1. Ge6O (space group P-31m), at 10 GPa: GGA-PBE (remark: doubtful: the k-mesh, or the interpolation on it, may be too coarse) density of states within about 0.2 eV of the Fermi level 0.445 states/eV per atom